formula & functional & remark & result \\
\hline
Pnma NiSi(011) on P-3m1 AgScSe2(10-10) & r²SCAN+rVV10 & this method failed a lab check: work of separation & ideal work of separation 1.25 J m-2 \\
Ca$_{2}$ZnN$_{2}$(001) [I4/mmm] on a NiSi$_{3}$P$_{4}$(102) [I$\bar{4}$2m] substrate & r²SCAN+rVV10 & - & ideal work of separation 0.71 J m-2; smallest cross-interface atomic separation 2.98 Å; dipole potential step across the interface -3.22 eV \\